DFT results

| Compound | Space group | Method | Remark | Result |
|---|---|---|---|---|
| HfNbGaC | #164 | r2SCAN | - | surface energy γ of the lowest-energy face in its most stable termination 1.85 J/m^2; Φ (lowest-energy face, lowest-energy termination) 4.33 eV |
| ordered Hf0.5Ti0.5N(001) | #123 | r2SCAN | on the TiN side of (001), with the saddle 0.57 eV below the gas | ΔE‡_diss from H2O(g) (r²SCAN) 0.00 eV |